Task: estimate the DFT (r2SCAN) result for rhombohedral Cs3(B12H12)Br (R-3m) (T = 300 K).
Answer: frequency ω at which the normalized cumulative κL of 100 nm grains reaches 50% 31 cm⁻¹ and frequency ω at which the normalized cumulative κL of 100 nm grains reaches 90% 60 cm⁻¹

Q: What does DFT (r2SCAN) give for orthorhombic Ca2Co2RhIr2B4 (Fmmm)?
A: The EFG asymmetry parameter η at the Rh site is 0.30, the Vzz(Ir) is 38.6 ×10²¹ V/m² and the EFG asymmetry parameter η at the Ir site is 0.38.

Task: estimate the r²SCAN+rVV10 with HSE06 band edges result for an AgAlTe2(101)/Bi2O2Te(101) heterostructure.
Answer: CBO (AgAlTe2 relative to Bi2O2Te) 2.04 eV

Task: estimate the r²SCAN with spin–orbit coupling result for trigonal Nb3TeCl7 (P-3m1) (remark: The undoped crystal's own electrons and holes change the coefficient by 10 μV/K or more up to 10¹⁸ per cm³ at 600 K and up to 10²⁰ at 900 K, and the second set's often at heavier doping and lower temperature too. Those values, of which some even have their sign reversed, hang on the gap, and on giving electrons and holes the same relaxation time. r2SCAN usually makes a gap too narrow. HSE06 gives these bands a gap of 1.57 eV; The holes are so heavy that they may hop rather than move in bands, which the calculation assumes).
Answer: undoped c-axis Seebeck coefficient at 900 K -90 μV/K

Q: What does r²SCAN with HSE06 band edges give for a missing vanadium atom in palmierite-type Ba3V2O8?
A: The unpaired electron number in the q = 0 state is 1 and the unpaired electron number in the q = -2 state is 1.

Task: estimate the r²SCAN+U+rVV10 shifted to the HSE06 gap result for monoclinic iron titanium chloride (Fe2TiCl8) (C2/m).
Answer: index of refraction at 589 nm 1.43 and direct optical absorption coefficient α at λ = 589 nm 8.5 per μm

Task: estimate the r²SCAN with spin–orbit coupling result for orthorhombic Co-Ir compound Co3Ir (Imm2).
Answer: Ir orbital magnetic moment (spin quantization axis along b) 0.038 μB and m_orb(Ir) for M ∥ a 0.049 μB

Task: estimate the r²SCAN+rVV10 result for Si2N2O(100) with a TaTe2(20-1) overlayer (remark: this method failed a lab check: work of separation).
Answer: work of separation (WoS) 0.34 J/m²